Calculated properties

compound; system; theory; remark; E_opt (vertical), hole photoionization to the valence band from charge +5 [eV]
monoclinic HfO2; point defect N_O, on the O site with 3 Hf neighbours at a mean 2.08 Å, net spin 0 μB at charge +5 and 1 μB at charge +4; HISS; "it has rearranged away from the named sites; an unsure charge correction; the host also self-traps holes; such values missed their lab check"; 2.45